DFT results

According to r2SCAN meta-GGA, the (012) facet of Fe3CoB4 (space group Pm) has a ΔE_F* (r2SCAN) of -0.847 eV.
At the r2SCAN meta-GGA level, the (100) surface of MgSeO3 (space group C2/c) shows a γ_surf of 0.36 J/m2.
According to r2SCAN+rVV10, Br_i in Zn5Te4Se (space group P3m1) has a relaxation volume of one Br interstitial of 32.2 Å^3 and a change in total magnetic moment of the cell on adding one Br atom of 0.50 μB.
According to HSE06+D3, CuGeAsSe (space group R3m) has a crystal density of 5.75 g/cm³ and an energy above the convex hull of competing phases of -1 meV/atom.